Computed values

We ran transition-state theory on HSE06-D3(BJ)//r²SCAN+rVV10 (no better than guessing on published processes) on the initial uptake of Mo(CO)6 with no inhibitor on model Mo native-oxide surface (amorphous MoO3, 4.1 OH sites/nm²) with respect to amorphous SiO2 (4.1 OH sites/nm²) (precursor gas at 10 Pa) (remark: r2SCAN+rVV10 missed its lab check on sticking probabilities; first steps on ideal surfaces, not a film's selectivity; one patch of a glass that a learned potential made; the slab has a lower form; this approach missed its lab check on selectivity; uptake on oxidised Mo is rough) and found that its base-10 logarithm of the oxidized-Mo-to-SiO2 uptake rate ratio at 150 °C is -6.9, its base-10 logarithm of the oxidized-Mo-to-SiO2 uptake rate ratio at 250 °C is -5.6 and its base-10 logarithm of the oxidized-Mo-to-SiO2 uptake rate ratio at 350 °C is -4.6.